DFT results

amorphous WO₃ slab model of tungsten native oxide with 4.1 OH/nm² relative to an amorphous SiO₂ slab with 4.1 OH/nm², initial uptake of trichloro(cyclopentadienyl)hafnium with no inhibitor, precursor at 10 Pa by transition-state theory on optB88-vdW//r²SCAN+rVV10 (no better than guessing on published processes) (remark: r2SCAN+rVV10 missed its lab check on sticking probabilities; first steps on ideal surfaces, not a film's selectivity; one patch of a glass that a learned potential made; the slab has a lower form; this approach missed its lab check on selectivity; uptake on SiO2 may be too low) → decimal log of the ratio of uptake rates on oxidized W and on SiO₂ at 150 °C 0.1, decimal log of the ratio of uptake rates on oxidized W and on SiO₂ at 250 °C 0.3, decimal log of the ratio of uptake rates on oxidized W and on SiO₂ at 350 °C 0.2